We ran HSE12 on a sheet of CdI2-type CaI2 (P-3m1) (4 layers) and found that its calculated band gap is 5.20 eV. Experimentally, bulk CaI2 (P-3m1) has a band gap of 6.0 eV.
We ran DFT (r2SCAN) on a substitutional P impurity at the S site (P_S) in triclinic Sc3Te2S2 (P-1) (1 in every 10 substituted) and found that its lattice constant a is 3.813 Å, its b-axis length is 6.632 Å, its c is 6.993 Å, its ⟨d⟩ from the doped site to its 5 NNs is 2.610 Å and its relative change in volume per atom is 0.503 %.
We ran r2SCAN+D3(BJ) on hexagonal IrCu3 (P6_3/mmc) and found that its ΔH_f is 0.15 eV per atom.
We ran evGW0@r2SCAN on c-zirconium(IV) nitride (I-43d) and found that its calculated largest E_g near the Fermi energy is 1.121 eV and its calculated HOMO-LUMO energy gap ΔE_HL is 1.121 eV. Experiment gives it a band gap of 1.6 eV (cubic Th3P4 type, direct; spectroscopy combined with theory, soft X-ray spectroscopy).
When a neutral vacant Nb site (Va_Nb) in cubic Nb3Mo5 (Im-3m) (periodic cell with 32 atoms) is calculated with DFT (r2SCAN), the electronic DOS in a window of about ±0.4 eV centered on the Fermi energy is 0.676 states/eV per atom.
We ran r2SCAN+SOC on trigonal SrPt2CuSi2 (P-3m1) (remark: doubtful: it includes the strain energy of another functional's geometry) and found that its ΔH_f is -0.77 eV per atom.
We ran PET-MAD-S 1.6 (machine-learned potential) on the (11-20) surface of Be2HgZnTe4 (P3m1) (4.2 Å film) and found that its surface energy σ is 0.20 J/m².
When neutral interstitial H (H_i) in tetragonal Ca2Ir4ZnGa3 (P-4m2) (periodic cell with 40 atoms) is calculated with hybrid DFT (HSE06), the electronic DOS in a window of about ±0.4 eV centered on the Fermi energy is 0.272 states/eV per atom.
We ran PET-OMat-S (machine-learned potential) on monoclinic Ca3LaRh4Sn8 (Cm) and found that its V/N is 23.2 Å3/atom.
We ran DFT (PBEsol) on La8Ir3PdAu4 (R-3m) and found that its electronic DOS in a window of about ±0.4 eV centered on the Fermi energy is 0.546 states/eV per atom.
When a (010)-oriented surface of triclinic AuAsTe (P-1) (10.7 Å slab) is calculated with hybrid DFT (HSE06) (remark: doubtful: it includes the strain energy of another functional's geometry), the surface energy σ is 0.00 J/m².
We ran r2SCAN+rVV10 on monoclinic PdCo7Si2Ge2 (Pm) and found that its electronic DOS in a window of about ±0.4 eV centered on the Fermi energy is 0.617 states/eV per atom, its spin polarization near the Fermi level is -40.21 % and its largest single-site spin moment (m_max) is 1.256 μ_B.
We ran SCAN+rVV10 on a substitutional As impurity at the O site (As_O) (2-fold site) in alpha-vanadium pentoxide (Pmmn) (1 in every 20 substituted) and found that its calculated largest E_g near the Fermi energy is 0.762 eV and its calculated HOMO-LUMO energy gap ΔE_HL is 0.067 eV. Experiment gives undoped V2O5 (Pmmn) a band gap of 2.3 eV.
We ran DFT-LDA on a (010)-oriented surface of monoclinic MoNiB2 (P2_1/m) (6.0 Å slab) and found that its work function φ is 5.13 eV.
When tetragonal Cs2PtF4Br2 (I4/mmm) is calculated with hybrid DFT (HSE06), the calculated density is 5.009 g/cc, the average nearest-neighbor distance ⟨d_NN⟩ is 2.393 Å, the lattice constant a is 7.312 Å, the c is 8.640 Å and the mean nearest-neighbour (NN) separation for bromine is 2.453 Å.
When NiAuSn8Sb10 (Cmmm) is calculated with PET-OMat-S (machine-learned potential), the bulk modulus K is 51 GPa.